With r²SCAN+rVV10, we obtain for a-Al0.66Ca0.2Si0.14O1.12N0.23 (remark: a learned potential made the glass) a harmonic heat capacity (500 K) of 0.962 J/(g K) and a harmonic heat capacity (600 K) of 1.01 J/(g K).

Calculations on a-(ZrO2)0.568(TiO2)0.249(Ga2O3)0.095(Al2O3)0.089 with r²SCAN+rVV10 (remark: a learned potential made the glass) yield a harmonic heat capacity (500 K) of 0.634 J/(g K) and a harmonic heat capacity (600 K) of 0.657 J/(g K).

Calculations on a-Si27As20Te53 (at.%) with r²SCAN+rVV10 (remark: a learned potential made the glass) yield a harmonic heat capacity (100 K) of 0.181 J/(g K), a harmonic heat capacity (150 K) of 0.216 J/(g K), a harmonic heat capacity (200 K) of 0.237 J/(g K), a harmonic heat capacity (250 K) of 0.249 J/(g K), a harmonic heat capacity (300 K) of 0.256 J/(g K) and a harmonic heat capacity (400 K) of 0.264 J/(g K).

With r²SCAN+rVV10, we obtain for amorphous La61Al29Ba10 oxynitride with 31% N (remark: a learned potential made the glass) a harmonic heat capacity (100 K) of 0.178 J/(g K), a harmonic heat capacity (150 K) of 0.248 J/(g K), a harmonic heat capacity (200 K) of 0.298 J/(g K), a harmonic heat capacity (250 K) of 0.334 J/(g K), a harmonic heat capacity (300 K) of 0.359 J/(g K) and a harmonic heat capacity (400 K) of 0.391 J/(g K).

Calculations on a-(SnO2)0.736(MgO)0.228(Ga2O3)0.036 with r²SCAN+rVV10 (remark: a learned potential made the glass) yield a harmonic heat capacity (100 K) of 0.166 J/(g K), a harmonic heat capacity (150 K) of 0.256 J/(g K), a harmonic heat capacity (200 K) of 0.327 J/(g K), a harmonic heat capacity (250 K) of 0.380 J/(g K), a harmonic heat capacity (300 K) of 0.419 J/(g K) and a harmonic heat capacity (400 K) of 0.469 J/(g K).

Calculations on a-(TiO2)0.743(Ga2O3)0.074(La2O3)0.069(HfO2)0.114 with r²SCAN+rVV10 (remark: a learned potential made the glass) yield a harmonic heat capacity (500 K) of 0.605 J/(g K) and a harmonic heat capacity (600 K) of 0.627 J/(g K).

Calculations on amorphous Ge32S38Te18Se12 with r²SCAN+rVV10 (remark: a learned potential made the glass) yield a harmonic heat capacity (500 K) of 0.355 J/(g K) and a harmonic heat capacity (600 K) of 0.359 J/(g K).

Calculations on a-(SiO2)0.345(Ga2O3)0.149(ZnO)0.287(WO3)0.218 with r²SCAN+rVV10 (remark: a learned potential made the glass) yield a harmonic heat capacity (500 K) of 0.557 J/(g K) and a harmonic heat capacity (600 K) of 0.583 J/(g K).

With r2SCAN, we obtain for amorphous W80Si20 (remark: a learned potential made the glass) a harmonic heat capacity (100 K) of 0.103 J/(g K), a harmonic heat capacity (150 K) of 0.128 J/(g K), a harmonic heat capacity (200 K) of 0.140 J/(g K), a harmonic heat capacity (250 K) of 0.147 J/(g K), a harmonic heat capacity (300 K) of 0.152 J/(g K) and a harmonic heat capacity (400 K) of 0.157 J/(g K).

Calculations on a-Hf0.37La0.31Al0.25Zr0.07O1.21N0.34 with r²SCAN+rVV10 (remark: a learned potential made the glass) yield a harmonic heat capacity (100 K) of 0.144 J/(g K), a harmonic heat capacity (150 K) of 0.210 J/(g K), a harmonic heat capacity (200 K) of 0.262 J/(g K), a harmonic heat capacity (250 K) of 0.301 J/(g K), a harmonic heat capacity (300 K) of 0.330 J/(g K) and a harmonic heat capacity (400 K) of 0.367 J/(g K).

With r²SCAN+rVV10, we obtain for a-Si0.67Ca0.33O1.26N0.28 (remark: a learned potential made the glass) a harmonic heat capacity (100 K) of 0.269 J/(g K), a harmonic heat capacity (150 K) of 0.420 J/(g K), a harmonic heat capacity (200 K) of 0.542 J/(g K), a harmonic heat capacity (250 K) of 0.641 J/(g K), a harmonic heat capacity (300 K) of 0.722 J/(g K) and a harmonic heat capacity (400 K) of 0.841 J/(g K).

Calculations on a-Hf0.85Si0.15O0.96N0.69 with r²SCAN+rVV10 (remark: a learned potential made the glass) yield a harmonic heat capacity (500 K) of 0.320 J/(g K) and a harmonic heat capacity (600 K) of 0.332 J/(g K).

Calculations on amorphous Ge43Se40S17 with r²SCAN+rVV10 (remark: a learned potential made the glass) yield a harmonic heat capacity (100 K) of 0.236 J/(g K), a harmonic heat capacity (150 K) of 0.289 J/(g K), a harmonic heat capacity (200 K) of 0.317 J/(g K), a harmonic heat capacity (250 K) of 0.332 J/(g K), a harmonic heat capacity (300 K) of 0.342 J/(g K) and a harmonic heat capacity (400 K) of 0.352 J/(g K).

With r²SCAN+rVV10, we obtain for a-(B2O3)0.68(Na2O)0.17(P2O5)0.15 (remark: a learned potential made the glass) a harmonic heat capacity (100 K) of 0.333 J/(g K), a harmonic heat capacity (150 K) of 0.489 J/(g K), a harmonic heat capacity (200 K) of 0.627 J/(g K), a harmonic heat capacity (250 K) of 0.748 J/(g K), a harmonic heat capacity (300 K) of 0.854 J/(g K) and a harmonic heat capacity (400 K) of 1.03 J/(g K).

Calculations on amorphous Ge23Se68Te9 with r²SCAN+rVV10 (remark: a learned potential made the glass) yield a harmonic heat capacity (100 K) of 0.210 J/(g K), a harmonic heat capacity (150 K) of 0.251 J/(g K), a harmonic heat capacity (200 K) of 0.271 J/(g K), a harmonic heat capacity (250 K) of 0.282 J/(g K), a harmonic heat capacity (300 K) of 0.288 J/(g K) and a harmonic heat capacity (400 K) of 0.295 J/(g K).

Calculations on a-(Ta2O5)0.25(BaO)0.387(TiO2)0.212(GeO2)0.15 with r²SCAN+rVV10 (remark: a learned potential made the glass) yield a harmonic heat capacity (100 K) of 0.161 J/(g K), a harmonic heat capacity (150 K) of 0.225 J/(g K), a harmonic heat capacity (200 K) of 0.274 J/(g K), a harmonic heat capacity (250 K) of 0.310 J/(g K), a harmonic heat capacity (300 K) of 0.338 J/(g K) and a harmonic heat capacity (400 K) of 0.374 J/(g K).

Calculations on a-(Ta2O5)0.562(BaO)0.438 with r²SCAN+rVV10 (remark: a learned potential made the glass) yield a harmonic heat capacity (500 K) of 0.338 J/(g K) and a harmonic heat capacity (600 K) of 0.350 J/(g K).

Calculations on amorphous Ti70Ca24W6 with r2SCAN (remark: a learned potential made the glass; the alloy has partly unmixed) yield a harmonic heat capacity (100 K) of 0.294 J/(g K), a harmonic heat capacity (150 K) of 0.369 J/(g K), a harmonic heat capacity (200 K) of 0.405 J/(g K), a harmonic heat capacity (250 K) of 0.423 J/(g K), a harmonic heat capacity (300 K) of 0.434 J/(g K) and a harmonic heat capacity (400 K) of 0.445 J/(g K).

Calculations on a-(Al2O3)0.5(Y2O3)0.28(Sc2O3)0.13(La2O3)0.09 with r²SCAN+rVV10 (remark: a learned potential made the glass) yield a harmonic heat capacity (500 K) of 0.673 J/(g K) and a harmonic heat capacity (600 K) of 0.700 J/(g K).

Calculations on a-(ZrO2)0.588(Bi2O3)0.176(TiO2)0.235 with r²SCAN+rVV10 (remark: a learned potential made the glass) yield a harmonic heat capacity (500 K) of 0.434 J/(g K) and a harmonic heat capacity (600 K) of 0.447 J/(g K).

With r²SCAN+rVV10, we obtain for a-(TiO2)0.883(Ta2O5)0.117 (remark: a learned potential made the glass) a harmonic heat capacity (500 K) of 0.622 J/(g K) and a harmonic heat capacity (600 K) of 0.646 J/(g K).

With r2SCAN, we obtain for amorphous Zr47Cu31Al13Ni9 alloy (at.%) (remark: a learned potential made the glass) a harmonic heat capacity (500 K) of 0.342 J/(g K) and a harmonic heat capacity (600 K) of 0.344 J/(g K).

With r²SCAN+rVV10, we obtain for amorphous As31Te69 (remark: a learned potential made the glass) a harmonic heat capacity (100 K) of 0.181 J/(g K), a harmonic heat capacity (150 K) of 0.202 J/(g K), a harmonic heat capacity (200 K) of 0.211 J/(g K), a harmonic heat capacity (250 K) of 0.215 J/(g K), a harmonic heat capacity (300 K) of 0.218 J/(g K) and a harmonic heat capacity (400 K) of 0.221 J/(g K).

With r²SCAN+rVV10, we obtain for a-Ge22Sb22Te32Se24 (at.%) (remark: a learned potential made the glass) a harmonic heat capacity (500 K) of 0.240 J/(g K) and a harmonic heat capacity (600 K) of 0.241 J/(g K).